Calculated properties

Rh2Au3Zn4 in P-3m1
functional: GGA-PBEsol
minimum optical phonon frequency ω_min at the Γ point (imaginary modes negative): 55.98 cm⁻¹

Ti3VC3 in Cmcm, point defect Ti_i (q = 0), 28-atom cell, from the pure elements
functional: r²SCAN+D3(BJ)
energy of formation: 2.4 eV

HfPd2P2(11-20) slab in P-3m1, 7.8 Å film
functional: DFT-LDA
remark: doubtful: it includes the strain energy of another functional's geometry
surface energy γ: 1.5 J m-2

Co2NiCu2(110) slab in I4mm, 3.5 Å film
functional: vdW-DF-cx
density of electronic states g(E) within roughly 0.2 eV on either side of the Fermi level: 1.083 states/eV per atom
spin polarization near the Fermi level: -62.75 %
largest atomic spin magnetic moment: 1.774 μ_B

CuC2NH2Br, sheet
functional: MGGAC
IP: 4.7 eV

NbAu2(001) slab in Cmcm, 12.0 Å film
functional: r²SCAN
density of electronic states g(E) within roughly 0.2 eV on either side of the Fermi level: 0.514 states/eV per atom

Fe3Ir in Fm-3m, point defect Mn_Fe (next to 8 Fe), 1 in 24
functional: r²SCAN
energy of substitution: 0.3 eV

Zr3S in Cmcm
functional: r²SCAN
density of electronic states g(E) within roughly 0.2 eV on either side of the Fermi level: 0.536 states/eV per atom

Mn5PtNi6 in Pmmm, point defect O_i (q = 0), 24-atom cell
functional: GGA-PBEsol
maximum host-atom displacement: 0.215 Å

TiCo2B4 in Immm, point defect V_Co (q = 0), 35-atom cell, from the pure elements
functional: GGA-PBEsol
energy of formation: 2.8 eV

MnW3Fe2B4 in Amm2
functional: r²SCAN
remark: doubtful: it includes the strain energy of another functional's geometry
formation energy from the elements: -0.3 eV/atom

ordered In0.2Ga0.8Sb(010) slab in Imm2, 10.9 Å film
functional: GW (G₀W₀@r²SCAN)
calculated E_gap: 1.1 eV

BiSbGa2O6 in Cm
functional: HSE
reciprocal of the direction-averaged inverse hole effective mass: 1.226 mₑ

Ti2Ir2In in P4/mbm
functional: r²SCAN+SOC
density of electronic states g(E) within roughly 0.4 eV on either side of the Fermi level: 0.573 states/eV per atom

Ca2LaBiO6(11-20) slab in R-3, 9.0 Å film
functional: GGA-PBEsol
electron affinity (EA): 4.0 eV

MnAg3Se4(100) slab in I-42m, 5.8 Å film
functional: r²SCAN
total magnetic moment per atom: 0.2 μ_B/atom

scheelite-type PrAsO4(001) slab, 5.7 Å film
functional: r²SCAN
remark: doubtful: the cell isn't fully relaxed
IP: 5.9 eV

MgCd2Zn3S6 in P31m
functional: GGA-PBEsol
conduction-band effective mass: 0.17 mₑ

Hf3TiIn2Al2 in I4mm
functional: DFT-LDA
remark: doubtful: it includes the strain energy of another functional's geometry
formation energy from the elements: -0.3 eV/atom

Ge2Si10H3, ultrathin sheet, with F for the outermost H
functional: sX-LDA
calculated minimum direct band gap: 1.213 eV

Hf3TiS2Se6 in P3m1
functional: r²SCAN+D3(BJ)
unit cell dimension a: 3.675 Å
unit cell dimension c: 24.31 Å

ordered Sc0.75In0.25N in I4/mmm, point defect C_N (next to 2 In and 4 Sc), 12.5% C
functional: DFT-LDA
remark: doubtful
net spin magnetic moment per cell: 0.163 μ_B
largest atomic spin magnetic moment: 0.076 μ_B

Sr3LiAu2Sn3 in R32
functional: PET-OMAD-S (machine-learned potential)
remark: doubtful: the cell and its end members may not have kept one structure
formation energy referenced to the P-6m2 phases of SrLiSn and SrAuSn: 6.667 meV/atom

CaAu4Ag2 in I4/mmm, (101) surface, 12.8 Å film
functional: DFT-LDA
remark: doubtful: it includes the strain energy of another functional's geometry
surface energy γ: 1.3 J m-2